compound	space group	system	functional	remark	result
monoclinic HfO2	P21/c	Ba on Hf's site next to a vacancy of O, charge 0, on the O site with 3 Hf at 2.04 to 2.14 Å	r2SCAN	-	Bader effective charge of an individual O atom at a distance of 2.9 Å from the defect center -1.32 e; Bader effective charge of an individual Hf atom at a distance of 2.9 Å from the defect center 2.58 e; Bader effective charge of an individual O atom at a distance of 3.0 Å from the defect center -1.32 e; Bader effective charge of an individual O atom at a distance of 3.1 Å from the defect center -1.37 e; Bader effective charge of an individual O atom at a distance of 3.4 Å from the defect center -1.33 e; Bader effective charge of an individual O atom at a distance of 3.5 Å from the defect center -1.33 e
hydroxylated hexagonal La$_2$O$_3$(0001) (10.0 OH/nm²)	-	surface O atom (bonded to H and La, and to Al of the adsorbate; donating an H bond to O; 0.4 Å above the adsorbate-free surface's top heavy atom) beside the adsorbed product of the step O-H* + O-AlEt2* → (O)2AlEt* + C2H6 (earlier: AlEt3 monomer binds at O-H and loses Et as C2H6), at a coverage of 0.83/nm²	r2SCAN on r2SCAN+rVV10 geometries	one of several forms of this termination; the surface is metastable, as it has a lower form; the product may have lower forms	ground-state Bader charge of O -1.49 e
α-cristobalite SiO2(101) with 4.9 single silanols per nm²	-	O atom (in CHNiO2; bonded to C and Ni; one of 2 alike) of the adsorbed product of the step O-Ni(C5H5)* + HCOOH → O-Ni(O2CH)* + CpH (earlier: NiCp2 binds at O-H and loses Cp as CpH), coverage 0.61 per nm²	r2SCAN on r2SCAN+rVV10 geometries	the product may have lower forms	ground-state Bader charge of O -1.17 e; Bader charge of O with the core hole (hole charge included) -0.68 e; gain in QTAIM electron population of the adsorbate due to the core hole (exaggerates the charge transfer) 0.23; highest minus lowest initial-state O 1s core-level shift (CLS) among like atoms 0.12 eV
monoclinic ZrO$_2$	-	complex formed by substitutional Ta on the Zr site and the Zr vacancy, charge state -3	r2SCAN	-	Bader effective charge of an individual O atom at a distance of 3.9 Å from the defect center -1.35 e; Bader effective charge of an individual O atom at a distance of 4.0 Å from the defect center -1.30 e; Bader effective charge of an individual Zr atom at a distance of 4.3 Å from the defect center 2.63 e; Bader effective charge of an individual Zr atom at a distance of 4.5 Å from the defect center 2.66 e; Bader effective charge of an individual Zr atom at a distance of 5.0 Å from the defect center 2.64 e
α-Al$_2$O$_3$	R-3c	complex formed by substitutional Si on the Al site and interstitial O, charge state -3	r2SCAN	-	Bader effective charge of an individual O atom at a distance of 2.5 Å from the defect center -1.64 e; Bader effective charge of an individual Al atom at a distance of 3.1 Å from the defect center 2.50 e; Bader effective charge of an individual Al atom at a distance of 3.2 Å from the defect center 2.45 e; average partial charge from Bader analysis of 2 oxygen atoms 3.5 Å away from the defect center -1.67 e; Bader effective charge of an individual O atom at a distance of 3.6 Å from the defect center -1.67 e; Bader effective charge of an individual O atom at a distance of 3.8 Å from the defect center -1.65 e